First-principles data

Within N12, V2W (C2/m) is found to have an average volume per atom of 14.0 Å3/atom. Ti4TaRu5 (P4/mmm) was studied in vdW-DF-cx, where its computed bandgap equals 0.00 eV. MgBe2S3 (Cc) was studied in mBJ, where its computed largest energy gap near the Fermi level equals 4.446 eV and its computed occupied-unoccupied gap equals 4.446 eV. Within PET-OMat-S (machine-learned potential), the (10-10) surface of LaIrAl (P-62m) (18.3 Å slab) is found to have a γ_surf of 0.99 J/m².